With r²SCAN, we obtain for Fe<sub>i</sub> in AlHf<sub>2</sub>N MAX phase a relaxation volume Ω<sub>rel</sub> of an interstitial iron atom of 7.7 Å3 and a net cell magnetic moment change ΔM for one added Fe atom of 2.12 Bohr magnetons.